Computed values

product state of O-H* + MoCp2H2 → O-MoH(C5H5)2* + H2 on a-HfO2 at 6.7 OH nm⁻², H2 adsorbed, lateral cell area: 1.19 nm²; transition-state theory on ωB97M-V//r2SCAN+rVV10 (remark: not checked against measurements; one patch of a glass that a learned potential made; the reference surface relaxed to a lower form); log10(k_des/s⁻¹) for molecular desorption at 150 °C: 12.8; log10(k_des/s⁻¹) for molecular desorption at 250 °C: 12.9; log10(k_des/s⁻¹) for molecular desorption at 350 °C: 13.0; log10(k_des/s⁻¹) for molecular desorption at 450 °C: 13.0